Simulation summary

## pristine Cu(111) surface, reaction MoOCl4 → MoOCl3* + Cl* (dissociative adsorption), 0.88 nm² surface cell
r2SCAN+rVV10 results
remark: not checked against measurements
reaction energy with the separated reactants as the zero of energy, to the product: -3.17 eV
reaction energy for the lowest-energy site found, from separated reactants to product: -3.34 eV

## ligand dissociation AlH(acac)* → acac* + AlH* on the (0001) facet of Ru, acac: acetylacetonate
rev-vdW-DF2 results
remark: this method puts whole depositions too far uphill
energy change of the surface reaction, each species adsorbed on its own: 0.92 eV

## surface reaction WCl6(ads) + B(ads) → WCl5(ads) + BCl(ads) on W(110)
RPBE//rev-vdW-DF2 results
remark: this method puts whole depositions too far uphill
energy change of the surface reaction, each species adsorbed on its own: -2.92 eV

## surface reaction NH2N_ads → NH2_ads + N_ads on single-crystal Mo(111)
optB88-vdW//rev-vdW-DF2 results
remark: not checked against measurements
energy change of the surface reaction, each species adsorbed on its own: -2.08 eV

## reaction Ir(MeCp)(cod)* + H* → Ir(cod)* + MeCpH* on Ir(111), MeCpH: 1-methylcyclopentadiene, cod: 1,5-cyclooctadiene
optB88-vdW//rev-vdW-DF2 results
remark: this method puts whole depositions too far uphill
energy change of the surface reaction, each species adsorbed on its own: -2.43 eV

## amorphous SiO2 surface bearing 4.1 OH groups per nm², reaction O-H* + MoCl5 → O-MoCl4* + HCl at a full inhibitor layer of methanesulfonic acid (bound by MeSO3H + OH* → CH3SO3* + H2O; 3.4 per nm²), less one molecule per cell,, 1.45 nm² supercell
rev-vdW-DF2//r2SCAN+rVV10 results
remark: not checked against measurements; one patch of a glass that a learned potential made; the slab has a lower form
reaction energy from the separated reactants to the adsorbed products: 0.78 eV

## dissociation of adsorbed SiClI into adsorbed SiCl and adsorbed I on the Ru/Si-terminated (110) surface of CsCl-type RuSi
optB88-vdW//rev-vdW-DF2 results
remark: not checked against measurements
energy change of the surface reaction, each species adsorbed on its own: -0.30 eV

## the reaction SiCl2N(C(CH3)(NCH3))(CH3)* → Me-amd* + SiCl2* on Si-terminated NiSi2(111), Me-amd: N,N'-dimethylacetamidinate
optB88-vdW//rev-vdW-DF2 results
remark: not checked against measurements
energy change of the surface reaction, each species adsorbed on its own: 0.16 eV

## (0001) surface of rhenium carrying 1.0 F per nm² on the terrace, etch step *ReF2 + *F → ReF3(g) (the Re is an adatom, and takes F from the terrace), 1.05 nm² surface cell
RPBE//r2SCAN+rVV10 results
remark: not checked against measurements; the open-shell product is less sure
energy of reaction with the products at infinite separation: 3.62 eV
reaction energy of the product desorption step: 3.67 eV

## the reaction Ta(NH)I5* + H* → Ta(NH)I4* + HI* on N-terminated ε-TaN(10-11)
optB88-vdW//rev-vdW-DF2 results
remark: this method puts whole depositions too far uphill; a pose with a barely broken bond is lower
energy change of the surface reaction, each species adsorbed on its own: -1.36 eV

## the reaction PF2* → PF* + F* on Ni/Si-terminated NiSi(010) (axes b < a < c)
RPBE//rev-vdW-DF2 results
remark: not checked against measurements
energy change of the surface reaction, each species adsorbed on its own: -1.28 eV

## Si32P4O74 model of phosphosilicate glass with one phosphorus atom per eight silicon atoms, reaction P-O + H2 → P-H + H-O of one molecule with one P-O bond, mean value for 3 representative bonds
r2SCAN+rVV10 results
remark: this method missed its lab check on reaction energies; the glass is a bond-switching model
reaction energy ΔE referenced to the isolated molecule and the bare glass, negative if favorable: 0.47 eV

## elementary step SiH4(ad) → SiH3(ad) + H(ad) on acac-modified Rh(111) (ligand density 1.9 nm⁻²), 1.57 nm² cell, acac: acetylacetonate
rev-vdW-DF2 results
remark: not checked against measurements; an adsorbed state may be short-lived; it may split as it lands
energy change of the surface reaction, each species adsorbed on its own: -1.97 eV

## Si(111) capped by a monolayer of Cl, one on each topmost Si, etch step F(g) → F (on its neighbour Si), with the surface's Si-Si parted (the first reaction of F• near the Si-Si back bond of (*Si)2SiCl2; once the site has reacted with 1 Cl2), 1.15 nm² surface cell
HSE06-D3(BJ)//r2SCAN+rVV10 results
remark: not checked against measurements; an adsorbed atom starts beneath the surface; includes the strain of a crowded layer
reaction energy with the separated reactants as the zero of energy: -3.15 eV

## reaction Ti(cyclo[CCHCHCHCH])(N(CH3)2)3* → Ti(N(CH3)2)3* + cyclo[CCHCHCHCH]* on Si-terminated TiSi(210) (axes b < c < a)
r2SCAN+rVV10//rev-vdW-DF2 results
remark: this method puts whole depositions too far uphill
energy change of the surface reaction, each species adsorbed on its own: -0.56 eV

## amorphous Si3N4 with 4.3 NH2 and 4.3 NH per 100 Å² of surface, reaction N-H* + MoCl5 → N-MoCl4* + HCl at a full inhibitor layer of benzotriazole (bound by benzotriazole + NH2* → C6H4N3* + NH3; 3.4 per nm²), 1.16 nm² supercell
optB88-vdW//r2SCAN+rVV10 results
remark: not checked against measurements; its edge-sharing tetrahedra may be unusually reactive; one patch of a glass that a learned potential made; other bonds change too; the by-product is still bonded; the slab has a lower form
energy of the intermediate complex still containing the by-product with respect to the isolated reactants: 0.26 eV

## reaction MoBr* → Mo* + Br* on Si-terminated tetragonal MoSi2(112) precovered with 7.3 Si per nm², surface cell area 1.24 nm²
rev-vdW-DF2 results
remark: this method puts whole depositions too far uphill; the surface itself rearranges; the layer rearranges into a lower form than its reference; the search may have missed a lower arrangement of the layer
energy change of the surface reaction, each species adsorbed on its own: 0.10 eV

## surface reaction N(CH3)2_ads → CH3NCH2_ads + H_ads on CoSi(100), Co/Si termination
rev-vdW-DF2 results
remark: not checked against measurements
energy change of the surface reaction, each species adsorbed on its own: 0.25 eV

## Si27C18O45H54 model of organosilicate glass (SiCOH) with a methyl-to-silicon ratio of 2:3, reaction Si-O + H2S → Si-SH + H-O of one molecule with one Si-O bond, at one 1.64 Å bond in a bridge with Si–O–Si angle 134°, chosen for an energetically low product, nearest neighbours 3 O and 1 C for the attacked Si and 2 Si for the leaving O
PBE0-D3(BJ) on r2SCAN+rVV10 geometries results
remark: the same calculation in r2SCAN+rVV10 missed its lab check on reaction energies; the glass is a bond-switching model; includes a lasting rearrangement of the glass
reaction energy ΔE referenced to the isolated molecule and the bare glass, negative if favorable: 0.09 eV

## amorphous Al2O3 with a surface F density of 7.2 nm⁻², reaction aniline → NHPh* + H* (by N-H scission), 1.11 nm² supercell
ωB97M-V//r2SCAN+rVV10 results
remark: not checked against measurements; one patch of a glass that a learned potential made; the slab has a lower form
reaction energy from the separated reactants to the adsorbed products: -0.49 eV

## surface reaction CH3NH2_ads → CH2NH2_ads + H_ads on single-crystal Co(0001)
rev-vdW-DF2 results
remark: not checked against measurements
energy change of the surface reaction, each species adsorbed on its own: 0.05 eV

## otherwise hydrogen-terminated 4H-SiC(000-1) surface with steps one bilayer high, reaction CH3* + H* → CH2* + H2(g) (elimination from an adsorbed fragment; the group's H leaves with the other site's H, and its C atom bonds to that site) at two neighbouring atoms of a step's edge (Si-CH3 and Si-H), 2.62 nm² surface cell
HSE06-D3(BJ)//r2SCAN+rVV10 results
remark: not checked against measurements
overall reaction energy, products separated: 2.82 eV
reaction energy ΔE before by-product desorption, products adsorbed: 2.75 eV
E_des (product): 0.07 eV

## reaction C6H6* → cyclo[CCHCHCHCHCH]* + H* on Mo/N-terminated β-Mo2N(001)
RPBE//rev-vdW-DF2 results
remark: not checked against measurements
energy change of the surface reaction, each species adsorbed on its own: 0.52 eV

## reaction Ni(EtCp)* + H* → Ni* + EtCpH* on Al/Ni-terminated NiAl(110), EtCpH: 1-ethylcyclopentadiene
r2SCAN+rVV10//rev-vdW-DF2 results
remark: this method puts whole depositions too far uphill
energy change of the surface reaction, each species adsorbed on its own: 1.99 eV